Computed values

formula, space group, theory, remark, result
Li2YTl, "Fm-3m, #225", r2SCAN, -, DOS(EF) (with SOC) 0.21 per eV per atom
ZnAu2F8, "P21/c, #14", r2SCAN, -, bulk modulus 26 GPa
Ca2MgNi3Ge4, "P-4m2, #115", r2SCAN, -, worst-axis ρ0λ 20.2 ×10⁻¹⁶ Ω m²
SrPdAg4, "F-43m, #216", r2SCAN, -, real part of the dielectric constant at a wavelength of 633 nm -10; ε2 at 633 nm 9.9
KTl2CrF6, "Fm-3m, #225", r2SCAN+U shifted to the HSE06 gap, -, refractive index extrapolated to infinite wavelength 1.69; ε∞ 2.85; optical constant n at 589 nm 1.71; constringence 43; direct absorption onset at α = 1 μm⁻¹ 5.42 eV; theoretical E_onset − Eg 0.80 eV
Y(TeO3)Br, Pnma, r2SCAN, -, Y-site Vzz -9.71 ×10²¹ V/m²; ηQ(Y) 0.21; Te-site Vzz -45.9 ×10²¹ V/m²; ηQ(Te) 0.32; Br-site Vzz 7.90 ×10²¹ V/m²; ηQ(Br) 0.06
C26H38N4NiO4, P-1, HSE06, -, theoretical smallest valence-to-conduction band separation at the same k-point 3.13 eV
Sc3PuS4, "R-3m, #166", r2SCAN, -, ⟨V_Bader⟩(Sc) 10.8 Å3; ⟨V_Bader⟩(Pu) 21.0 Å3; ⟨V_Bader⟩(S) 24.3 Å3
Li3InAs2, Ibam, r2SCAN shifted to the HSE06 gap, -, RI at 589 nm (along a) 3.86; nb(589 nm) 3.57; c-axis refractive index at 589 nm 4.35
Fr3(B12H12)I, "R-3m, #166", r2SCAN, -, formation enthalpy -0.5 eV atom⁻¹
Pr5Co19B6, "P6/mmm, #191", r2SCAN, 4f levels left out, theoretical electronic band gap 0.0 eV
Ca3Rh2Ga3, "Pnma, #62", r2SCAN, -, DOS at the Fermi level 0.49 per eV per atom